Task: estimate the PBEsol+SOC result for SrNiYTaO6 (space group F-43m) (remark: doubtful).
Answer: conduction-band effective mass 0.74 m_0

Q: What does r²SCAN+D3(BJ)-ATM give for C8H6N2O2S4 (space group P-1, no. 2)?
A: The conduction-band effective mass is 1.02 m_0.

Q: What does PBEsol+D3(BJ) give for CaSbO3 (space group R-3, no. 148)?
A: The conduction-band effective mass is 0.51 m_0.

Task: estimate the DFT (LDA) result for Y6ScInN8 (space group P2/m, no. 10).
Answer: conduction-band effective mass 0.22 m_0

Q: What does DFT (r2SCAN) give for Mg7S2Te5 (space group R3m, no. 160)?
A: The conduction-band effective mass is 0.29 m_0.

Task: estimate the DFT (PBEsol) result for Rb3NaAg2Bi2 (space group Pm, no. 6).
Answer: conduction-band effective mass 0.16 m_0

Task: estimate the mBEEF result for Ac2HfN2O2 (space group I4/mmm, no. 139) (remark: doubtful).
Answer: conduction-band effective mass 0.30 m_0

Q: What does rev-vdW-DF2 give for MoH3F3 (space group R3m, no. 160) (at p = 12 GPa)?
A: The conduction-band effective mass is 2.45 m_0.

Q: What does mTASK give for BaSrAg2Te2F2 (space group P4mm, no. 99)?
A: The conduction-band effective mass is 0.39 m_0.

Task: estimate the DFT (PBEsol) result for Al4Se4TeS (space group Pmm2, no. 25) ((100) biaxial strain, ε = -3%).
Answer: conduction-band effective mass 0.30 m_0

Task: estimate the SCAN+rVV10 result for SiO2 (silicon(IV) oxide) (space group Cc, no. 9) ((001) biaxial strain, ε = +1.5%).
Answer: conduction-band effective mass 0.58 m_0
In experiments on SiO2 (amorphous), the electron mass is 0.5 m_e (film, tunnelling effective mass, thermally grown thin oxide, Fowler-Nordheim tunnelling).

Q: What does DFT (PBEsol) give for Sr2SnMg2Se5 (space group I4mm, no. 107) (remark: doubtful)?
A: The conduction-band effective mass is 0.16 m_0.

Q: What does DFT (LDA) give for C3H3N7O3 (space group P-1, no. 2) (remark: doubtful)?
A: The conduction-band effective mass is 8.89 m_0.

Task: estimate the AK13 result for NaLiMgZrSe4 (space group P2/m, no. 10) (uniaxial strain ∥ [100]: -0.5%) (remark: doubtful).
Answer: conduction-band effective mass 0.67 m_0

Task: estimate the DFT (LDA) result for GaSiO3 (space group P-31m, no. 162).
Answer: conduction-band effective mass 0.40 m_0

Q: What does rVV10 give for K2PdHg2Cl8 (space group C2/m, no. 12) (remark: doubtful)?
A: The conduction-band effective mass is 1.28 m_0.